First-principles data

Within RPA@r2SCAN, SnPbHgO$_{2}$Cl$_{2}$ (Cm) (remark: doubtful: the cell and its end members may not have kept one structure) is found to have an E$_{mix}$ (ref. Pb$_{2}$HgO$_{2}$Cl$_{2}$ and Sn$_{2}$HgO$_{2}$Cl$_{2}$, both C2/m) of -7.953 meV/atom.